DFT results

BaIn2SnO6 (No. 148) by DFT-PBEsol => lowest Γ-point phonon frequency excluding acoustic modes (imaginary reported as negative) 71.13 cm-1, average ε_∞ 3.681, long-wavelength refractive index n_∞ averaged over polarisation directions 1.919, birefringence (n_e − n_o) -0.183
FeCo2Al4 (No. 139) by r2SCAN-L => total magnetic moment per atom 0.01 μB per atom
Al2TaNbO8 (No. 8) by DFT (r2SCAN) => shortest Nb–neighbor distance in the first coordination shell 1.793 Å, longest Nb–neighbour distance in the first coordination sphere 2.309 Å
Tl2PdF3Br (No. 38) by DFT (LDA) (remark: doubtful: it includes the strain energy of another functional's geometry) => formation energy per atom -1.42 eV atom⁻¹
RuInO4 (P21/c) by MACE-MPA-0 (machine-learned potential) (remark: without LO-TO splitting) => top zone-centre optical mode 635 cm-1
Mn4CoNi15 (P4/mmm) by MACE-MPA-0 (machine-learned potential) (remark: without LO-TO splitting) => top zone-centre optical mode 265 cm-1
CaC2-II (C2/c), on the lattice of EuC2 by DFT (r2SCAN) => Debye temperature derived from elastic moduli 305.7 K
CaB2F8 (No. 164) by hybrid DFT (HSE06) => calculated VBM–CBM gap 10.32 eV
AlIn3N3As (No. 6) by LAK => density of states N(E) averaged over approximately E_F ± 0.2 eV 0.085 states/eV per atom
LaCuGe (No. 194) by DFT-PBEsol => formation energy per atom -0.67 eV atom⁻¹
HfTaSeTe3 (No. 6) by r2SCAN+rVV10 => density 8.258 g/cm3, average nearest-neighbor distance 2.719 Å, lattice constant a 6.529 Å, unit-cell edge length b 3.762 Å, lattice constant c 6.724 Å, β angle of the conventional unit cell 90.51 degrees
SrMg3Ge8O20 (No. 6) by MACE-MPA-0 (machine-learned potential) => formation energy per atom -2.07 eV atom⁻¹
Ce5P4S (No. 71) by PET-OMat-S (machine-learned potential) (remark: without LO-TO splitting) => top zone-centre optical mode 259 cm-1
Cd3Al2P4 (C2/c) by hybrid DFT (HSE06) => calculated direct band gap 1.829 eV
CuHg2InS4 (No. 8), (100) in-plane biaxial strain of -2.4% by N12 => cell volume per atom 22.5 Å^3/atom
Ni2Cu7 (P-31m) by DFT-PBEsol (remark: without LO-TO splitting) => top zone-centre optical mode 255 cm-1